| compound | symmetry | system | functional | remark | result |
|---|---|---|---|---|---|
| cubic InP | F-43m, no. 216 | Mg–H defect pair (Mg(In)–H(i)), charge 0, C3v symmetry, local vibrational mode: the 2nd highest of 8, shared by the defect's H and Mg, 2-fold degenerate | r²SCAN | the cell may be too small | proportion of the vibrational mode's kinetic energy localised on the magnesium of the defect 0.35; proportion of the vibrational mode's kinetic energy localised on the hydrogen of the defect 0.26; largest single-atom fractional contribution to the mode kinetic energy among the 3 P neighbors 2.46 Å away from the Mg of the defect 0.09; fraction of the mode's kinetic energy on a P atom 2.46 Å from the defect's Mg atom (2nd largest fraction among 3 such atoms) 0.09; fraction of the mode's kinetic energy on a P atom 2.46 Å from the defect's Mg atom (3rd largest fraction among 3 such atoms) 0.08; fractional contribution to the mode kinetic energy from a P neighbour 1.41 Å away from the H of the defect 0.08 |
| C | Fd-3m | interstitial C, charge +1, D2 but nearly D2d symmetry, local vibrational mode: the 2nd highest of 2 | r²SCAN | - | proportion of the vibrational mode's kinetic energy localised on the carbon of the defect 0.49; fraction of the mode's kinetic energy on one C atom 1.41 Å from the defect C (larger fraction of 2 such atoms) 0.26; kinetic energy distribution (KED) fraction of the mode for C at 1.41 Å from the defect C (lower-share atom of 2) 0.22; angular deviation from ⟨110⟩ of the motion of the carbon atom in the defect 6 degrees |